Computed values

Compound, Symmetry, Method, Result, measured
Cu2ZnSnS4, "I-4, tetragonal", HSE06 hybrid DFT, calculated smallest valence-to-conduction band separation at the same k-point 1.44 eV; density 4.51 g cm⁻³; formation energy ΔEcp relative to the most competing phases -18 meV per atom, density 4.49 g/cm³ (tetragonal)
KCdGeAs2, "P-1, triclinic", HSE06 hybrid DFT, calculated smallest valence-to-conduction band separation at the same k-point 1.44 eV, -
Li4TiS4, "C2, monoclinic", HSE06 hybrid DFT, calculated smallest valence-to-conduction band separation at the same k-point 3.62 eV, -
Li5PO, "C2/m, monoclinic", HSE06 hybrid DFT, calculated smallest valence-to-conduction band separation at the same k-point 2.62 eV, -
Ag3PSe4, "I-4, tetragonal", HSE06 hybrid DFT, calculated smallest valence-to-conduction band separation at the same k-point 1.77 eV, -
PdGeI6, "R3, rhombohedral", HSE06 hybrid DFT, calculated smallest valence-to-conduction band separation at the same k-point 0.83 eV, -
Tl4Ag2Se3, "C2/m, monoclinic", HSE06 hybrid DFT, calculated smallest valence-to-conduction band separation at the same k-point 0.30 eV, -
P2BrCl7, "P21, monoclinic", r2SCAN+D4, calculated smallest valence-to-conduction band separation at the same k-point 2.46 eV, -